Calculated properties

When an O atom (in C6H15O3Si; bonded to C and Si; accepting an H bond from O; one of 2 alike) of the adsorbed product of the step O-H* + Si(OEt)4 → O-Si(OEt)3* + EtOH on am-InGaZnO4 with a surface OH concentration of 6.9 per nm² (adsorbed at a surface density of 0.86 × 10¹⁴ per cm²) is calculated with r2SCAN ΔSCF on r2SCAN+rVV10 geometries (remark: not checked against measurements; one small patch, and a learned potential made the glass; the surface is metastable, as it has a lower form; the product may have lower forms), the O 1s binding energy minus that of O attached to C and Si in gas-phase Si(OC2H5)4 is -0.43 eV, the initial-state part of the O 1s shift (relative to O bonded to C and Si in gaseous Si(OEt)4) is 0.46 eV and the final-state (screening) part of the O 1s shift (relative to O bonded to C and Si in gaseous Si(OEt)4) is -0.89 eV.
When an O atom (bonded to 2 Si at 1.62 to 1.63 Å with an angle of 137°; 5.7 Å into the amorphous SiO2 from the interface) in a stack of SiO2 on unstrained Si0.5Ge0.5(001) is calculated with PBEsol ΔSCF on HSE06 geometries (remark: atoms' shifts narrowly missed their lab check; one small model of the interface; the alloy is an ordered stand-in), the O 1s BE shift (reference: mean peak position inside the amorphous SiO2 film) is -0.02 eV, the O 1s binding energy shift without final-state screening, measured from the average line inside the amorphous SiO2 is 0.05 eV and the final-state part of the O 1s CLS (vs. a-SiO2 interior mean) is -0.07 eV.
When an O atom (neighbours Ga at 1.87 Å (which has 4 O), Zn at 1.96 Å (4 O), Zn at 2.04 Å (4 O), In at 2.17 Å (5 O)) in non-crystalline In–Ga–Zn oxide with [In]:[Ga]:[Zn] = 3:1:2 (pristine structure from quench run 1) is calculated with LAK ΔSCF on r2SCAN geometries (remark: not checked against measurements; a learned potential made the glass), the O 1s XPS binding energy shift vs. the mean over O atoms in the defect-free film is 0.66 eV.
When interstitial O next to interstitial O in β-Ga2O3 (C2/m) (charge +2, on the O site with 3 Ga at 1.84 to 1.94 Å, atom: O with 2 O at 1.42 to 1.44 Å and 1 Ga at 2.15 Å, part of the defect) is calculated with PBEsol ΔSCF on r2SCAN geometries (remark: such values missed their lab check; less sure, as charge may have moved towards the hole), the O 1s XPS chemical shift vs. the mean of all oxygen sites in the defect-free crystal is 5.28 eV.
We ran r2SCAN ΔSCF on a N atom occupying an O lattice site in anatase TiO2 (charge -1, atom: O with 3 Ti at 1.89 to 2.12 Å, 4.0 Å from the defect) (remark: such values missed their lab check) and found that its E_B(O 1s) − E_B(O 1s, perfect crystal) is -0.21 eV, its initial-state component of the oxygen 1s XPS chemical shift, referenced to the defect-free host is -0.19 eV and its ΔE_B(O 1s) due to final-state effects (vs. the pristine host) is -0.02 eV.
When an O atom (in C6H21HfN3O4Ta; bonded to Ta and Hf) of the adsorbed product of the step Ta-O-H* + Hf(NMe2)4 → Ta-O-Hf(NMe2)3* + HNMe2 (earlier: TaCl5 binds at O-H and loses Cl as HCl, then H2O replaces the grafted group's Cl with OH, releasing HCl (four times)) on α-cristobalite SiO2(101) with 4.9 single silanols per nm² (coverage 0.61 per nm²) is calculated with PBEsol ΔSCF on r2SCAN+rVV10 geometries (remark: not checked against measurements; the product may have lower forms), the ΔBE(O 1s) vs. gas-phase H2O (reference O bonded to 2 H) is -3.55 eV.
When an O atom (neighbours In at 2.10 Å (which has 5 O), In at 2.16 Å (5 O), In at 2.22 Å (6 O); 3.62 Å from the defect) at an O vacancy holding one H (charge -1; as H on metal; the missing O was bonded to 3 In and 1 Ga; nearest metals In at 2.0 Å, Ga at 2.1 Å, In at 2.5 Å, In at 3.3 Å and In at 3.6 Å) in indium gallium oxide (amorphous, 3 In per 1 Ga) is calculated with r2SCAN ΔSCF (remark: not checked against measurements; a learned potential made the glass; it may ionize in a larger cell; metals trap two of the electrons, and in HSE06 such forms are almost never as stable as charge +1; includes a lasting rearrangement of the glass; without the cell's charged background, about 0.2 eV higher per unit of positive charge), the O 1s XPS binding energy shift vs. the mean over O atoms in the defect-free film is -0.33 eV.
We ran HSE06 ΔSCF on an O atom (bonded to 3 Al at 1.74 to 1.85 Å; 2.4 Å from the defect's centre; 3.0 Å into the amorphous Al2O3 from the interface) at an O vacancy (charge 0; 1.9 Å into the amorphous Al2O3 from the interface) in a stack of a-HfO2 on a-Al2O3 (remark: atoms' shifts narrowly missed their lab check; one small model of the interface; the band offset between the layers probably has the wrong sign) and found that its O 1s BE shift (reference: mean peak position inside the amorphous HfO2, defect absent) is 0.76 eV.